crystal, space group, theory, daylight transmittance at a film thickness of 10 nm [%]
Li2PdPt, P-6m2, r²SCAN, 50
AlGe₂Y₂, P4/mbm, r²SCAN, 17